Simulation summary

## Zr3SnO8 (space group I-42m)
PBE0 results
remark: doubtful: it includes the strain energy of another functional's geometry
energy relative to the composition-weighted average of ZrO₂ and SnO₂ in their P42/nmc forms: -12.23 meV atom⁻¹